Computed values

rhombohedral Zn8VHf3 in R3m / r²SCAN / electrons per atom (filled shells, Hf 5d): 3.7 / band centre from the Fermi level (filled shells, Hf 5d): -1.97 eV / electrons per atom (filled shells, V 3d): 4.0 / band centre from the Fermi level (filled shells, V 3d): -1.55 eV / electrons per atom (filled shells, Zn 3d): 9.9 / band centre from the Fermi level (filled shells, Zn 3d): -7.60 eV